Simulation summary

Calculations on Cd₃AsI₂Br (Pm, #6) with r2SCAN+rVV10 yield a cell volume per atom of 36 Å³/atom.
With r2SCAN+rVV10, we obtain for SiO₂ (silica) (P3₁21, #152) a net magnetic moment μ of 0.0 μB/atom.
With DFT (r2SCAN), we obtain for the (21̄1̄2) SnMn₂O₆ surface (P3̄1m, #162) a surface formation energy of 1.5 J/m^2.
With DFT (r2SCAN), we obtain for Al₄BaO₇ (Pmn2₁, #31) a bulk modulus of 47 GPa.
With r2SCAN+rVV10, we obtain for ordered Mg₀.₂₅Cd₀.₇₅Te₀.₂₅S₀.₇₅ (P3m1, #156) a net magnetic moment μ of 0.0 μB/atom.
Calculations on NiCa (R3̄m, #166) with DFT (r2SCAN) yield a calculated density of 3.32 g/cm³, an energy above the convex hull of competing phases of -3 meV per atom, a cohesive energy Ec of 3.48 eV per atom and an electronic density of states at the Fermi level N(EF) of 0.65 per eV per atom.
Calculations on Pd₃NiS₄ (P4₂/m, #84) with DFT (r2SCAN) yield an elastic shear modulus of 37 GPa and a Young's modulus of 101 GPa.
Calculations on 2H-silicon carbide (P6₃mc, #186) with r2SCAN+rVV10 yield a calculated density of 3.23 g/cm³, an energy above the convex hull of competing phases of -319 meV per atom and a cohesive energy Ec of 6.58 eV per atom. In experiments on it, the density is 3.2 g/cm³ (2H wurtzite, single crystal, X-ray density, X-ray diffraction). In experiments on SiC (zinc blende, F-43m), the cohesive energy is 1185 kJ/mol.
Calculations on MoTa₂N₃ (P6̄2m, #189) with DFT (r2SCAN) yield an elastic shear modulus of 204 GPa and a Young's modulus of 514 GPa.
With DD-r2SCANH with spin-orbit coupling, we obtain for Ga₂S₃ (gallium(III) sulfide) (Cmc2₁, #36) a theoretical E_gap of 4.3 eV. Measurements on Ga2S3 (α, monoclinic, Cc) find an optical gap of 3.44 eV.
With DFT (r2SCAN), we obtain for In₂TlW₆Ta₉ (Cmcm, #63) a calculated density of 15.51 g/cm³, an energy above the convex hull of competing phases of 29 meV per atom, a cohesive energy Ec of 7.06 eV per atom and an electronic density of states at the Fermi level N(EF) of 0.76 per eV per atom.
With r2SCAN+rVV10, we obtain for Sn₁₅Cd₈MoMg₈As₃₂ (P4̄, #81) a cell volume per atom of 27 Å³/atom.
Calculations on Ac₂AsSe (P4/mmm, #123) with DFT (r2SCAN) yield a specific surface energy of the easiest face in its most favourable termination of 0.51 J/m^2 and an electron work function for the energetically most favorable surface orientation and termination of 1.98 eV.
Calculations on the (100) Cr₃Sb₅O₁₆ surface (C2/c, #15) with r2SCAN+U yield a H₂O adsorption energy of -0.68 eV.
Calculations on the (201) CdPt surface (P2₁3, #198) with DFT (r2SCAN) yield a surface formation energy of 1.0 J/m^2.
Calculations on Sc₂SiS (P6₃/mmc, #194) with DFT (PBEsol) yield a ΔHf of -1.3 eV per atom.
With DFT (r2SCAN), we obtain for W₄V₂O₁₇ (C2/m, #12) a ΔHf of -2.3 eV per atom.
Calculations on LiBiO₄H₂ (C2/c, #15) with r2SCAN+D4 yield an elastic shear modulus of 24 GPa and a Young's modulus of 63 GPa.
With r2SCAN+rVV10, we obtain for the (010) GaReSi surface (Fdd2, #43) a surface formation energy of 2.2 J/m^2.
Calculations on Al₄ZnNb₁₀ (P2/m, #10) with DFT (r2SCAN) yield a ΔHf of -0.3 eV per atom.
With DFT (r2SCAN), we obtain for ThLa₃O₆I (C2/m, #12) a cell volume per atom of 21 Å³/atom.
Calculations on Ti₈Li₃N₁₂ (Cmmm, #65) with DFT (r2SCAN) yield a bulk modulus of 212 GPa.
Calculations on Ac₆BaSb₄Te₂Se (I4/mmm, #139) with DFT (PBEsol) yield a bulk modulus of 53 GPa.
With DFT (r2SCAN), we obtain for YFe5Sn (P4/nmm) a cell volume per atom of 16 Å³/atom.
With DFT (r2SCAN), we obtain for Cu₄Ac₃Ge₄ (Immm, #71) a cell volume per atom of 22 Å³/atom.
With hybrid DFT (HSE06), we obtain for Sc3As5O12 (I-43m) a theoretical direct band gap of 4.58 eV.
With DFT (r2SCAN), we obtain for kesterite-type copper zinc silicon selenide a calculated density of 5.27 g/cm³, an energy above the convex hull of competing phases of 0 meV per atom and a cohesive energy Ec of 3.50 eV per atom. When Cu2ZnSiSe4 (orthorhombic, Pmn21) is measured, the density is 5.22 g/cm³ (experimental density).
With DFT (r2SCAN), we obtain for HfO₂ (hafnium oxide) (Pa3̄, #205) a theoretical E_gap of 4.4 eV. As measured, HfO2 (phase not stated) has a band gap of 5.9 eV.
Calculations on Bi₂SrSe₄ (R3̄m, #166) with HSE06 with spin-orbit coupling yield a theoretical E_gap of 0.5 eV.
With DFT (r2SCAN), we obtain for Au₂Zr₂C (P3̄m1, #164) a net magnetic moment μ of 0.0 μB/atom.
With DFT (r2SCAN), we obtain for Ti7Rh10Ga3 (C2/m) a theoretical E_gap of 0.0 eV.
Calculations on Ba₃NbVO₉ (P1, #1) with derived from HSE06, and from the study of self-trapping (r2SCAN, with the carrier's self-interaction removed) yield a theoretical band gap minus the self-trapped hole level depth of 2.60 eV.